{"formula": "P3121 GeO2(10-10) on Fm-3m Pd(111)", "xc": "r²SCAN+rVV10", "remark": "this method missed its lab check", "cross-plane DC dielectric constant of the film": 6.42}